Computed values

| crystal | symmetry | theory | result |
|---|---|---|---|
| Rb3Bi(PO4)2 | P-3m1 | r2SCAN | electrons per atom (filled shells, P 3p) 1.1; band centre from the valence band top (filled shells, P 3p) -4.69 eV; electrons per atom (filled shells, O 2p) 5.1; band centre from the valence band top (filled shells, O 2p) -2.53 eV |
| trigonal Mg₂SnBr₆ | P-31m | r²SCAN+rVV10 | electrons per atom (filled shells, Sn 5s) 2.0; band centre from the valence band top (filled shells, Sn 5s) -5.03 eV; electrons per atom (filled shells, Sn 5p) 1.5; electrons per atom (filled shells, Br 4p) 5.6; band centre from the valence band top (filled shells, Br 4p) -2.73 eV |
| trigonal NaSnSbTe₃ | P3m1 | r²SCAN+rVV10 | electrons per atom (filled shells, Sn 5s) 1.9; band centre from the valence band top (filled shells, Sn 5s) -6.01 eV; electrons per atom (filled shells, Sn 5p) 2.0; electrons per atom (filled shells, Sb 5s) 1.9; band centre from the valence band top (filled shells, Sb 5s) -8.84 eV; electrons per atom (filled shells, Sb 5p) 2.7 |
| Pd6CuAg2 | Fmmm | r2SCAN | electrons per atom (filled shells, Pd 4d) 9.4; band centre from the Fermi level (filled shells, Pd 4d) -2.23 eV; electrons per atom (filled shells, Cu 3d) 9.8; band centre from the Fermi level (filled shells, Cu 3d) -1.87 eV; electrons per atom (filled shells, Ag 4d) 9.8; band centre from the Fermi level (filled shells, Ag 4d) -4.30 eV |